Simulation summary

LC-ωPBE-D3(BJ)/SMD//B3LYP-D4 run on aqueous cleavage of the Si-N bond of SiCl(OH)2-NHSiH3 (a cluster model of nitride with leftover Cl) by OH⁻ with N(CH3)4⁺, 3 more waters included explicitly, 1 mol dm⁻³ etchant with its components already associated, proceeds associatively, not by the lowest path found (remark: this method missed its lab check; ωB97M-V's Si-N barriers are far below those from measured etch rates) finished: ΔG‡ at 25 °C (maximum rise in G from the reactants or any prior minimum) = 71.4 kJ/mol
rev-vdW-DF2 run on parallel-stacked MgCl2 on top of SnS2 with AbC CaB stacking, atomic planes listed from the bottom, A/B/C for anions, layers strained to share one in-plane unit cell (remark: not checked against measurements) finished: stacking energy relative to AbC AbC = 53.50 meV per unit cell, spacing of the atomic planes bounding the van der Waals gap = 3.663 Å, potential step ΔV (upper minus lower vacuum) = 53.0 mV
HSE06 run on HfZrO4 [Cmmm], potassium substitutional on zirconium (KZr) finished: d_min(K–O), q = +1 = 2.36 Å, displacement of K from the lattice site in charge state +1 = 0.41 Å, d_min(K–O), q = 0 = 2.31 Å, displacement of K from the lattice site in charge state 0 = 0.46 Å, d_min(K–O), q = -3 = 2.33 Å, displacement of K from the lattice site in charge state -3 = 0.01 Å
r2SCAN on HSE06 geometries run on monoclinic Ga2O3, calcium–silicon defect pair (CaGa–SiGa), charge +1, spin 1/2, on the Ga site with 4 O at a mean 1.84 Å and the Ga site with 6 O at a mean 2.00 Å, about C1 symmetry, nucleus: Ga with 6 O at 1.93 to 2.06 Å, 2.06 Å from the atom with the most spin finished: ⁶⁹Ga quadrupole coupling constant = 12.8 MHz, Voronoi spin population of the atom = -0.006 electrons
r2SCAN run on Ir at the Σ9 symmetric tilt boundary with GB plane (221) and tilt axis [1-10] in bcc Mo, solute coverage of one atom per 0.89 nm² (remark: not checked against measurements) finished: solute segregation energy at the fracture surface, lowest-energy site of both surfaces, relative to a substitutional site in bulk Mo (negative means attraction to the surface) = -1.03 eV
rev-vdW-DF2 run on cyclo[CCCHCHCHCH]* → CCHCHCHCHC* on Ir(100) (remark: this method missed its lab check) finished: intrinsic activation energy of the surface step, from the adsorbed reactant = 1.70 eV
r2SCAN + T-matrix and Boltzmann transport run on periclase (MgO), phosphorus interstitial (P_{i}), defects of charge -1 at 1 × 10²⁰ cm⁻³, no scattering by free electrons or holes (remark: this method missed its lab check on dopants that give free carriers; the defect's scattering is probably a little low) finished: phonon thermal conductivity kph at 300 K for a Casimir length of 20 nm = 13.4 W/mK, phonon thermal conductivity kph at 300 K for a Casimir length of 100 nm = 18.8 W/mK, phonon thermal conductivity kph at 300 K for a Casimir length of 1000 nm = 24.3 W/mK
rev-vdW-DF2 run on α-cristobalite SiO2(101) with 4.9 single silanols per nm², band of the Si-O stretch of O bonded to Mg and Si (one mode per cell) at the reacting site after the step Mg-O-H* + HfCl4 → Mg-O-HfCl3* + HCl (earlier: MgCp2 binds at O-H and loses Cp as CpH, then H2O replaces the grafted group's Cp with OH, releasing CpH), 1.6 nm² cell (remark: not checked against measurements; the product may have lower forms) finished: IIR per cell (E ⊥ surface) = 140 km/mol
r2SCAN+rVV10//rev-vdW-DF2 run on atom of molybdenum bound to the silicon-terminated (110) face of Mo3Si already covered with 5.9 oxygen atoms per square nanometer, surface cell area 1.35 nm² (remark: the same calculation in rev-vdW-DF2 missed its lab check on clean surfaces; the layer rearranges into a higher form than its reference, and a lower one may exist) finished: ΔE_form vs. Mo(s) = 0.97 eV, change in adsorption energy relative to the clean surface (positive = weaker binding) = -0.29 eV
HSE06 run on wurtzite AlN, magnesium–vacancy defect pair (MgAl–VAl), charge 0, spin 1, about Cs symmetry, nucleus: Al with 4 N at 1.87 to 1.88 Å, 5.11 Å from the atom with the most spin, mean of 2 alike (remark: the ground state is unsure; may be spin-contaminated; the isotropic part lacks core polarization) finished: smallest-magnitude principal component of A(²⁷Al) = -13.1 MHz, principal ²⁷Al hyperfine coupling of second-largest magnitude = -14.8 MHz, ²⁷Al principal hyperfine constant Aii (largest in magnitude) = -15.6 MHz
r2SCAN+rVV10 run on amorphous In2O3, one H2 molecule, at one cell's bottleneck, in a ring of 3 In and 3 O atoms, centred 1.84 Å from the nearest atom of the undisturbed glass, closest contact H to O 1.87 Å (remark: not checked against measurements; a learned potential made the glass; for the intact gas, which may also react with the glass; a lower path may be missing) finished: ETS − E_gas for permeation (TS: highest point of the easiest path through the glass, gas: free-gas reference state) = 2.12 eV, diffusion barrier (highest point on the lowest-barrier path through the glass, relative to the lowest-energy site) = 1.76 eV, zero-point vibrational energy correction to the permeation barrier height = 0.20 eV
rev-vdW-DF2 run on CH2CHCH2 on the Ni-terminated (100) surface of δ-Ni2Si (axes b < a < c) bearing 1.9 Cl atoms per nm², surface cell area 1.05 nm² (remark: this method missed its lab check on clean surfaces) finished: formation energy (reference species: CH4(g), H2(g)) = 2.03 eV, change in adsorption energy relative to the clean surface (positive = weaker binding) = 0.09 eV